First-principles data

We ran r2SCAN + T-matrix and Boltzmann transport on the Re(In) defect in IGZO (ZnInGaO4) (R3m) (ordered model, charge +1, 3 unpaired electrons, no free-carrier scattering, 1e20 defects/cm³, averaged over directions) (remark: this method missed its lab check on dopants that give free carriers; leaves out scattering by the defect's spin or reorientation; the real, disordered material conducts heat much less well) and found that its lattice thermal conductivity κL at room temperature in the mass-only approximation for defect scattering is 22.1 W/mK.